Ca2HgSn (space group Fm-3m) by r2SCAN -> cell parameter a 7.651 Å, crystallographic density D<sub>x</sub> 5.925 g/cm3, mean NN distance 3.313 Å
Ni<sub>3</sub>AuSn<sub>2</sub> (space group P6/mmm, hexagonal), ordered P6/mmm structure with 67% unlike-atom pairs by r2SCAN -> volume 17 A^3/atom
AgAlGeO<sub>4</sub> (space group I-4, tetragonal), -2.4% equibiaxial strain in (001) by r2SCAN -> m<sub>h</sub>* (harmonic average over directions) 3.295 m_e, strain-induced change in total energy 4.886 meV/atom, average in-plane stress (σ<sub>xx</sub> + σ<sub>yy</sub>)/2 (tensile > 0) -2.106 GPa
FeCo<sub>2</sub>Pt<sub>5</sub> (space group Cmmm, orthorhombic) by PET-OMat-S (machine-learned potential) -> volume 14 A^3/atom
B2CSe (space group I-42d) by AM05 -> conduction-band effective mass 0.32 m_e
MnF<sub>3</sub> (space group Pm-3m, cubic), AFM, alternating (111) planes by OFR2 -> density of states within about 0.4 eV of the Fermi energy 0.552 states/eV per atom, maximum local spin moment 3.437 μB; vs observed: MnF3 (monoclinic, C2/c): ordered moment 4 μB (for Mn, 4.2 K)
MnP-type WP (space group Pnma, orthorhombic), [001]–[100] shear strain: +3.6% by r2SCAN -> density of states within about 0.2 eV of the Fermi energy 0.371 states/eV per atom, strain-induced change in total energy 10.78 meV/atom, shear component of the stress tensor 6.476 GPa
CaCu<sub>2</sub>O<sub>3</sub> (space group Pmmn, orthorhombic), +1.5% uniaxial strain parallel to [100] by r2SCAN -> volume 12 A^3/atom
SrLa<sub>2</sub>TaO<sub>6</sub> (space group R-3, rhombohedral) by r2SCAN -> density of states within about 0.2 eV of the Fermi energy 0.475 states/eV per atom
Co<sub>5</sub>SnAs<sub>2</sub> (space group Immm, orthorhombic) by PBEsol -> volume 13 A^3/atom
Sn2Cd6Se6TeS (space group Imm2), on the lattice of Sn2Ge6Se6TeS by BLYP -> density of states within about 0.4 eV of the Fermi energy 0.150 states/eV per atom
Ni3InSnS2 (space group R-3m), -1.5% biaxial strain in the (0001) plane by HSE06 -> volume 16 A^3/atom
YMn3Ga9 (space group C2/m), on the lattice of YMn3Al9 by HISS -> calculated E<sub>g</sub> 0.0 eV
La<sub>4</sub>ScGa<sub>3</sub>O<sub>12</sub> (space group P-1, triclinic) by r2SCAN -> formation energy from the elements -3.2 eV atom⁻¹
Zn3Lu4Ga (space group P4/mmm) by r2SCAN -> volume 21 A^3/atom
Mg<sub>3</sub>Cd<sub>2</sub>Zn<sub>3</sub>O<sub>8</sub> (space group Cm, monoclinic), at 12 GPa by PBEsol -> conduction-band effective mass 0.22 m_e
InAl<sub>4</sub>N<sub>2</sub>As<sub>3</sub> (space group R3m, rhombohedral) by SevenNet-0 (machine-learned potential) (remark: without LO-TO splitting) -> top zone-centre optical mode 664 cm-1
Pb (space group I4/mmm, tetragonal) by LDA -> density of states within about 0.4 eV of the Fermi energy 0.485 states/eV per atom, polycrystalline shear modulus in the Voigt-Reuss-Hill approximation 12.51 GPa, E<sub>VRH</sub> 34.77 GPa, c<sub>11</sub> 72.74 GPa, c<sub>12</sub> 35.88 GPa, c<sub>13</sub> 48.85 GPa; vs observed: Pb (Fm-3m): shear modulus 5.4 GPa (approximate); Pb (fcc, Fm-3m): Young's modulus 16 GPa (298 K)
NbCo<sub>3</sub>NiAg (space group R3m, rhombohedral), at 2 GPa by PBEsol -> net magnetic moment μ 0.4 μ_B/atom
InAl<sub>3</sub>As<sub>3</sub>Bi (space group Amm2, orthorhombic) by HSE06 -> calculated E<sub>g</sub> 0.7 eV
TiSSe (space group I2<sub>1</sub>2<sub>1</sub>2<sub>1</sub>, orthorhombic) by PET-OMAD-S (machine-learned potential) -> formation energy from the elements -0.9 eV atom⁻¹
Mn<sub>14</sub>VCo (space group P4/mmm, tetragonal) by MACE-MPA-0 (machine-learned potential) -> formation energy from the elements 0.0 eV atom⁻¹
Na<sub>2</sub>Mg<sub>2</sub>AsP (space group P-4m2, tetragonal) by PBEsol+D3 -> conduction-band effective mass 0.11 m_e
MgSn<sub>5</sub>O<sub>6</sub> (space group P4mm, tetragonal), at 4.5 GPa by PET-MAD-S 1.6+D3(BJ) (machine-learned potential) -> volume 15 A^3/atom